Computed values

## Ag2ZnF8 (P21/c)
r2SCAN meta-GGA results
mean Bader basin volume V_Bader of Ag: 14.2 Å^3
mean Bader basin volume V_Bader of Zn: 8.4 Å^3
mean Bader basin volume V_Bader of F: 13.8 Å^3

## BaRuF6 (R-3m)
r2SCAN meta-GGA results
mean Bader basin volume V_Bader of Ba: 23.0 Å^3
mean Bader basin volume V_Bader of Ru: 10.4 Å^3
mean Bader basin volume V_Bader of F: 13.9 Å^3

## YMgInSn (Pmmm)
r2SCAN meta-GGA results
mean Bader basin volume V_Bader of Y: 17.7 Å^3
mean Bader basin volume V_Bader of Mg: 8.8 Å^3
mean Bader basin volume V_Bader of In: 33.5 Å^3
mean Bader basin volume V_Bader of Sn: 37.0 Å^3

## SrCaMg4Pt2 (Amm2)
r2SCAN meta-GGA results
mean Bader basin volume V_Bader of Sr: 21.1 Å^3
mean Bader basin volume V_Bader of Ca: 16.4 Å^3
mean Bader basin volume V_Bader of Mg: 13.4 Å^3
mean Bader basin volume V_Bader of Pt: 49.6 Å^3